{"compound": "orthorhombic Hf0.5Zr0.5O2 sandwiched between two TiN(111) electrodes with 5.6 extra O/nm²", "system": "O atom (bonded to 2 Ti at 2.22 to 2.26 Å, 2 Hf at 2.26 Å and 1 La at 2.44 Å; bonded to the added La; 1.6 Å into the orthorhombic Hf0.5Zr0.5O2 from the electrode's outer plane that the polarization points towards) at La on Ti's site (0.3 Å outside the electrode's outer plane that the polarization points towards) in a stack", "method": "LAK ΔSCF on r²SCAN geometries", "remark": "atoms' shifts narrowly missed their lab check; one small model of the interface; the oxide has a head-to-head domain wall", "change in the same atom's O 1s binding energy on introducing the defect [eV]": -0.58}
{"compound": "short-circuited Ru(0001)/HfO2(111)/Ru(0001) capacitor with a polar Pca2_1 film", "system": "6 cation planes thick, hcp Ru strained to fit the film, abrupt single-domain model, polarization counted from cubic fluorite, with 1/2 O removed for each outermost cation at its top interface, polarized toward the top interface", "method": "TASK on r²SCAN+rVV10 geometries", "remark": "not checked against measurements", "change in electron barrier height at the top interface relative to the stoichiometric interface [eV]": -0.53}
{"compound": "metal-insulator-metal stack (amorphous Al2O3, TiN(001) electrodes)", "system": "O atom (bonded to 3 Al at 1.73 to 1.82 Å; 2.7 Å from the defect's centre; 3.8 Å into the amorphous Al2O3 from the electrode's outer plane) at interstitial O (1.9 Å into the amorphous Al2O3 from the electrode's outer plane) in a stack", "method": "r²SCAN ΔSCF", "remark": "atoms' shifts narrowly missed their lab check; one small model of the interface; the stack has a lower, rebuilt form; includes a wider rearrangement of the stack; the shift's zero is unsure by a few tenths of an eV", "shift in the oxygen 1s core-electron binding energy from its mean between 3 and 5.5 Å from the metal in defect-free amorphous Al2O3 [eV]": -0.18}
{"compound": "hydroxylated α-cristobalite SiO2(101) (single silanols, 4.9 OH/nm²)", "system": "C atom (in a molecule with no bond to the surface; bonded to O and 3 C) of intact adsorbed tBuOH, coverage 0.61 × 10¹⁴ cm⁻²", "method": "r²SCAN ΔSCF on r²SCAN+rVV10 geometries", "remark": "its lab check passed, but had no case like this", "C 1s binding energy (referenced to the vacuum level of the adsorbate-free surface, calibrated to one measured line) [eV]": 292.47}
{"compound": "alpha-aluminum oxide", "system": "gold substitutional on aluminum, total magnetization (μB): 1 for q = +1, 2 for q = 0", "method": "HSE06", "remark": "such energies were too low in their lab check", "classical (Franck-Condon) emission energy for radiative electron capture at charge +1 [eV]": 4.14, "E_opt (vertical), electron photoionization to the conduction band from charge 0 [eV]": 6.94, "Eem^vert (h⁺ capture, initial q = 0) [eV]": 1.17, "E_abs for hole photoemission to the valence band from q = +1 (vertical) [eV]": 3.97}
{"compound": "the aqueous cleavage of the Ge-Ge bond of GeH(GeH3)(OH)-GeH3 (a cluster model of germanium) by HF2⁻ with NH4⁺", "system": "3 further explicit waters, etchant at 1 mol/L, its parts already together, direct path with no adduct", "method": "r²SCAN-D4/SMD//B3LYP-D4", "remark": "this method missed its lab check", "ΔGRC relative to isolated reactants (T = 25 °C) [kJ/mol]": 20.4, "transition-state Gibbs energy measured from the separated reactants, for formation of the Ge-F bond, breaking of the Ge-Ge bond and transfer of H, 25 °C [kJ/mol]": 132.9, "ΔG(separated reactants → product complex) at 25 °C [kJ/mol]": 5.4}
{"compound": "MoO2Cl2 on tetragonal MoSi2(112), Si-terminated, precovered with CH3 (6.5 nm⁻²)", "system": "in-plane cell area 1.24 nm²", "method": "rev-vdW-DF2", "remark": "the surface itself rearranges; the layer rearranges into a higher form than its reference, and a lower one may exist; it may split as it lands; the layer has a lower arrangement that the search missed; may include a further rebuilding of the surface", "net charge of the adsorbed species by Bader analysis [e]": -2.99, "adsorption-induced work function change [eV]": 0.68, "ω_max of the adsorbate (harmonic) [cm⁻¹]": 635}
{"compound": "Mg3 adsorbed on single-layer 1T-HfS2", "system": "lowest-energy structure found, unreacted with the surface", "method": "r²SCAN+rVV10", "remark": "this method missed its lab check", "cluster binding energy per atom vs. separated adatoms on the surface (positive = bound) [eV]": -0.15, "excess energy per atom relative to the bulk metal [eV]": 0.45, "binding energy per atom relative to free atoms (positive = bound) [eV]": 1.37}